Calculated properties

formula; space group; method; result
Gd5Ru2; C2/c; r2SCAN meta-GGA; nearest neighbours (Gd–Ru) 2.72 Å
Mn3AlC2; P63/mmc; r2SCAN meta-GGA; "nearest neighbours (Mn–C) 1.93 Å; nearest neighbours (Mn–Al) 2.70 Å"
LaRh2Ge; Cmcm; r2SCAN meta-GGA; "nearest neighbours (Rh–Ge) 2.45 Å; nearest neighbours (La–Rh) 3.07 Å"
C8H13Br2NO4; P21; r²SCAN+rVV10; "nearest neighbours (C–H) 1.08 Å; nearest neighbours (O–N) 1.22 Å; nearest neighbours (C–O) 1.40 Å; nearest neighbours (C–C) 1.51 Å; nearest neighbours (C–Br) 1.98 Å"
Sn3B4O9; P21/c; r2SCAN meta-GGA; "nearest neighbours (B–O) 1.35 Å; nearest neighbours (Sn–O) 2.11 Å"
Y6Mg5Sn; Cmmm; r2SCAN meta-GGA; "nearest neighbours (Y–Mg) 3.21 Å; nearest neighbours (Y–Sn) 3.27 Å"
BiNiF6; P312; r²SCAN+U; "nearest neighbours (Ni–F) 1.97 Å; nearest neighbours (Bi–F) 2.16 Å"
Ti6V7; R-3m; r2SCAN meta-GGA; "nearest neighbours (Ti–Ti) 2.40 Å; nearest neighbours (V–V) 2.44 Å; nearest neighbours (Ti–V) 2.83 Å"
PdAuZn4; C2/m; r2SCAN meta-GGA; "nearest neighbours (Pd–Zn) 2.60 Å; nearest neighbours (Au–Zn) 2.64 Å"
MgSi16O32; P2/m; r2SCAN meta-GGA; "nearest neighbours (Si–O) 1.60 Å; nearest neighbours (Mg–O) 3.55 Å"
MgMnO2; Pmmn; r²SCAN+U; "nearest neighbours (Mg–O) 2.10 Å; nearest neighbours (Mn–O) 2.17 Å"
Tl3Br7Cl; Cm; r²SCAN+rVV10; "nearest neighbours (Tl–Br) 2.69 Å; nearest neighbours (Tl–Cl) 2.77 Å"
Mg4Pt3Ag; R-3m; r2SCAN meta-GGA; "nearest neighbours (Mg–Pt) 2.70 Å; nearest neighbours (Mg–Ag) 2.77 Å"
Sr4Ce3NpN8; R-3m; r2SCAN meta-GGA; "nearest neighbours (Np–N) 2.40 Å; nearest neighbours (Ce–N) 2.43 Å; nearest neighbours (Sr–N) 2.72 Å"
Ba2ZnGe2; C2/m; r2SCAN meta-GGA; "nearest neighbours (Zn–Ge) 2.65 Å; nearest neighbours (Ge–Ge) 2.67 Å; nearest neighbours (Ba–Ge) 3.31 Å"
Rb2MgHg3F12; R-3m; r2SCAN meta-GGA; "nearest neighbours (Mg–F) 1.97 Å; nearest neighbours (Hg–F) 2.12 Å; nearest neighbours (Rb–F) 3.01 Å"
ThOs2B2; Fddd; r2SCAN meta-GGA; "nearest neighbours (Os–B) 2.09 Å; nearest neighbours (Th–B) 2.87 Å"
Ag3Bi3InSe8; R-3m; r²SCAN+rVV10; "nearest neighbours (In–Se) 2.78 Å; nearest neighbours (Ag–Se) 2.80 Å; nearest neighbours (Bi–Se) 2.92 Å"
AgInSiSe4; I-4; r²SCAN+rVV10; "nearest neighbours (Si–Se) 2.29 Å; nearest neighbours (In–Se) 2.61 Å; nearest neighbours (Ag–Se) 2.66 Å"
Cs2SrP4O12; I-4; r2SCAN meta-GGA; "nearest neighbours (P–O) 1.48 Å; nearest neighbours (Sr–O) 2.62 Å; nearest neighbours (Cs–O) 3.00 Å"
Tl2Zn3RhF12; C2/m; r2SCAN meta-GGA; "nearest neighbours (Rh–F) 1.90 Å; nearest neighbours (Zn–F) 1.96 Å; nearest neighbours (Tl–F) 2.70 Å"
VOF2 (vanadium oxydifluoride); P1; r²SCAN+U; "nearest neighbours (V–O) 1.62 Å; nearest neighbours (V–F) 1.89 Å"
SrGaSn; P3m1; r2SCAN meta-GGA; "nearest neighbours (Ga–Sn) 2.69 Å; nearest neighbours (Sr–Ga) 3.28 Å"
Tl2Ge2Se5; C2/c; r²SCAN+rVV10; "nearest neighbours (Ge–Se) 2.28 Å; nearest neighbours (Tl–Se) 3.11 Å"
SrZnVF6; P312; r²SCAN+U; "nearest neighbours (Zn–F) 2.03 Å; nearest neighbours (V–F) 2.08 Å; nearest neighbours (Sr–F) 2.44 Å"
LiSr2US5; Cmc2_1; r2SCAN meta-GGA; "nearest neighbours (Li–S) 2.34 Å; nearest neighbours (U–S) 2.50 Å; nearest neighbours (Sr–S) 2.89 Å"
La2Ni15Ag2; R-3m; r2SCAN meta-GGA; "nearest neighbours (Ni–Ni) 2.41 Å; nearest neighbours (Ag–Ag) 2.54 Å; nearest neighbours (La–Ag) 2.98 Å"
HfPd6Pt5; Immm; r2SCAN meta-GGA; "nearest neighbours (Pt–Pt) 2.74 Å; nearest neighbours (Hf–Pd) 2.77 Å; nearest neighbours (Pd–Pd) 2.77 Å; nearest neighbours (Pd–Pt) 2.77 Å"
LiRuIrSi; F-43m; r2SCAN meta-GGA; "nearest neighbours (Li–Ir) 2.50 Å; nearest neighbours (Li–Ru) 2.50 Å; nearest neighbours (Ru–Si) 2.50 Å"
Pt3Ga2S2; R-3m; r2SCAN meta-GGA; "nearest neighbours (Pt–S) 2.32 Å; nearest neighbours (Ga–S) 2.62 Å; nearest neighbours (Pt–Ga) 2.69 Å"
CaAu8Ga2; C2/m; r2SCAN meta-GGA; "nearest neighbours (Au–Ga) 2.61 Å; nearest neighbours (Ca–Au) 3.01 Å"
Rb3K4O4; Amm2; r2SCAN meta-GGA; "nearest neighbours (K–O) 2.61 Å; nearest neighbours (Rb–O) 2.71 Å"